Computed values

With harmonic transition-state theory on r²SCAN+rVV10//rev-vdW-DF2, we obtain for the reaction Ni(iPr-amd)2* → Ni(CH3CH(CH3)NC(CH2)NCH(CH3)CH3)(iPr-amd)* + H* on Ni/Si-terminated NiSi(111) precovered with 0.6 iPr-amd per nm² (1.54 nm² cell, iPr-amd: N,N'-diisopropylacetamidinate) (remark: the same calculation in rev-vdW-DF2 missed its lab check on clean surfaces' barriers; may be too fast, as any rise to the separated fragments isn't counted) a log10(reaction probability per collision from the gas) at 300 °C, site blocking by the layer ignored of 0.0. With r²SCAN+rVV10, we obtain for an unsupported (100) nanosheet comprising 6 cationic layers of orthorhombic Pca21-HfO2 (scandium substituted for hafnium in the second cation layer, 2 Sc and 1 oxygen vacancy per 51 Å² (1×2) cell, bare surfaces, polar axis along c) (remark: not checked against measurements) an average effective coordination number of Sc of 5.35, a mean distance from Sc to its bonded neighbours of 2.087 angstrom, an average Bader effective charge of Sc of 2.09 e, a Sc–Sc nearest-neighbour separation of 3.66 angstrom, a d_min(Sc–V_O) of 2.15 angstrom and a mean bond-vector change far from the dopant atoms of 0.02 angstrom. Calculations on a Pd interstitial in Ta4N3 in I4/mmm, tetragonal (defect rock salt, vacancies ordered) with r2SCAN meta-GGA (remark: not checked against measurements; the ideal crystal is unstable in this method) yield a dissolution energy of Pd, referenced to bulk Pd of 4.83 eV. With LDA on PBEsol geometries, we obtain for Ta randomly substituted for Sc in scandium trialuminide in Pm-3m, cubic (48% of Sc sites, equivalent to 12.0 per 100 total lattice sites) a DOS at E_F of 0.45 states/(eV atom). With TASK, we obtain for an O vacancy near the interface of nitrided SiO2 on Si0.75Ge0.25(110) strained to Si (3.4 Å deep in the a-SiO2 layer measured from interface 1, bonded to 2 Si) (remark: one site in one model; one charge is only metastable; the same calculation in HSE06 missed its lab check) a (+2/+1) charge transition level above the VBM of Si0.75Ge0.25 of -0.40 eV, a (+2/0) charge transition level above the VBM of Si0.75Ge0.25 of -1.23 eV and a (+1/0) charge transition level above the VBM of Si0.75Ge0.25 of -2.05 eV. With r²SCAN on r²SCAN+rVV10 geometries, we obtain for an O atom (bonded to C, and to Ta of the surface) of intact adsorbed acetone on bare, distorted (100) surface of cubic TaN (adsorbed at an areal density of 0.65/nm²) (remark: the thin slab distorts; the surface is metastable, as it has a lower form) a Q_Bader of O (ground state) of -1.07 e, a final-state Bader charge of O, including the core-hole charge of -0.69 e and a screening electrons gained by the adsorbate with the core hole (Bader count, which overstates charge transfer) of 0.57. With LAK on r²SCAN geometries, we obtain for an In atom (bonded to 5 O; to 4 O without the defect; 3.40 Å from the defect) at an O vacancy holding one H (charge +1; as H on metal; the missing O was bonded to 2 In, 1 Ga and 1 Zn; nearest metals Ga at 1.8 Å, Zn at 2.1 Å, In at 2.2 Å, In at 2.5 Å and In at 3.4 Å) in amorphous InGaZnO_x (In/Ga/Zn molar ratio 3/2/1) (remark: such values missed their lab check, which had only other elements; a learned potential made the glass; the sign means little, as η is near 1) a C_Q (e²qQ/h) of ¹¹⁵In of 310 MHz. With ωB97X-D3(BJ), we obtain for the gas-phase silylation reaction TaBr5 + Si2Cl6 → Ta(SiCl3)Br4 + SiBrCl3 (remark: an atom bridges the metal and another atom in the product) a 298 K reaction entropy at 1 bar of 5.6 J/(mol K) and a ZPE correction to ΔH_rxn of 0.5 kJ mol⁻¹. With harmonic transition-state theory on rev-vdW-DF2, we obtain for the reaction MoO(OH)Br2* + H* → MoOBr2* + H2O* on Mo/Si-terminated tetragonal MoSi2(110) (remark: this method missed its lab check on barriers; the saddle is only one stage's, and another may be higher; DFT didn't follow the whole path) a 200 °C forward rate constant per site at unit coverages, log10(k/s⁻¹) of -6.4, a 300 °C forward rate constant per site at unit coverages, log10(k/s⁻¹) of -3.0, a 400 °C forward rate constant per site at unit coverages, log10(k/s⁻¹) of -0.7 and a log10 of the site-normalized backward rate constant in s⁻¹ at unit coverages, 300 °C of 1.9. With rev-vdW-DF2//r²SCAN+rVV10, we obtain for the reaction 1/2 Br2(g) → Br(surface) on rearranged bare-surface C54-TiSi2(001) with 15.3 Br atoms per nm² adsorbed (1.57 nm² surface cell) (remark: not checked against measurements; a lower structure may exist; a rebuilt layer, which a real surface needn't reach; r2SCAN+rVV10's magnetism here may be an artefact) a mean ΔE_rxn from zero up to this coverage of -1.48 eV and a mean differential reaction energy over the coverage step from 11.5 per nm² to this coverage of -0.86 eV. Calculations on the aqueous conversion of [Mn(NO3)2(H2O)4] (pentagonal bipyramidal, sextet, ligand bound by 3 O) to [Mn(NO3)2(H2O)3] (pentagonal bipyramidal, sextet, ligand bound by 4 O) (balanced by liquid water; ligand, in any protonation state: nitrate) with r²SCAN-D4/SMD//B3LYP-D4 with no outer waters (remark: not checked against measurements) yield a standard Gibbs free energy change at 25 °C of -2.6 kJ mol⁻¹. Calculations on an S atom (in CH3O3S; bonded to 3 O and C) of reacted MeSO3H (split into CH3O3S (on Ti) and H (on O)) on hydroxylated anatase TiO2(001) at a terminal OH coverage of 4.7 nm⁻² (adsorbed at an areal density of 0.78/nm²) with r²SCAN ΔSCF on r²SCAN+rVV10 geometries (remark: its lab check passed, but had no case like this; the real surface's full reconstruction is left out; other products may be lower) yield a S 2p3/2 core ionization energy (relative to the vacuum level of the surface with no adsorbate, calibrated using one experimental peak) of 174.20 eV. With r2SCAN meta-GGA, we obtain for a single additional Sb atom in rhodium silicide in Pnma, orthorhombic (in a Si site, the original Si pushed off it) a q_Bader(Sb) of 0.59 e, an atomic magnetic moment of antimony of 0 μ_B, a defect relaxation volume of 25.3 Å³, a d_min(Sb-Rh) of 2.57 angstrom and a d_min(Sb-Si) of 2.78 angstrom. Calculations on Mg on In's site next to Mg on In's site in bixbyite In2O3 in Ia-3 (charge -1, spin 1/2, on the In site with 6 O at a mean 2.18 Å and the In site with 6 O at a mean 2.19 Å, about C1 symmetry, nucleus: O with 1 Mg at 2.10 Å and 3 In at 2.17 to 2.24 Å, 2.62 Å from the atom with the most spin) with HSE06 hybrid DFT (remark: this charge is never the stable one) yield an isotropic ¹⁷O HFCC of -18.8 MHz, an anisotropic ¹⁷O hyperfine coupling constant b (A∥ = a + 2b) of -15.2 MHz, a C_Q(¹⁷O) of 1.27 MHz, an EFG asymmetry (V_xx − V_yy)/V_zz of 0.40, an atomic spin population (Voronoi partitioning) of 0.087 electrons and a local s-channel spin population (PAW-sphere projection) of 0.003 electrons. Calculations on the etch step (*Ge)(*GeH)2GeH + HF(g) + H2O(g) → (*GeH)2GeHF + *GeH + H2O(g) (HF breaking the Ge-Ge back bond, with H2O as the proton's relay) on Ge(110):H (1 H per top Ge) (1.36 nm² surface cell) with rev-vdW-DF2//r²SCAN+rVV10 (remark: not checked against measurements) yield a total adsorption energy of the two co-adsorbed reactants (negative for exothermic adsorption) of -0.66 eV, an E(separated products) − E(separated reactants) of 0.18 eV, an E(adsorbed products) − E(separated reactants) of 0.12 eV and an energy required to desorb the volatile reaction product of 0.06 eV. Calculations on the reaction SiH3CH3(g) → SiH3* + CH3* (dissociative adsorption; SiH3 goes to the Sn atom and CH3 to the Ge atom) at neighbouring atoms of two dimers in one row (bare Ge and bare Sn) on hydrogen-passivated (2×1) reconstruction of the germanium (001) surface, outside the reaction site (2.56 nm² surface cell) with HSE06-D3(BJ)//r²SCAN+rVV10 with a ωB97M-V cluster correction (remark: r2SCAN+rVV10 missed its lab check on barriers) yield an E_a from the adsorbed state of 1.39 eV, an E_TS relative to separated reactants of 0.79 eV, a reverse activation barrier E_a(rev) of 2.42 eV and an energetic span of the reaction path (largest rise from any state to a later one) of 1.39 eV.